Calculated properties

Formula & Case & Theory & Remark & Hf Bader charge (ground state) [e] & net Bader charge of the core-ionized hafnium atom, core-hole charge included [e] \\
\hline
a-HfO2 functionalized with OH at 6.7 groups/nm² & surface Hf atom (bonded to 6 O, and to C of the adsorbate; 3.8 Å below the adsorbate-free surface's top heavy atom) beside intact adsorbed CF2, coverage 0.84 × 10¹⁴ cm⁻² & r²SCAN on r²SCAN+rVV10 geometries & one small patch, and a learned potential made the glass; partly dissociated, with a bond stretched by over 18%; at best metastable, as a reacted form is lower; a bond of the surface opens & 2.57 & 2.68 \\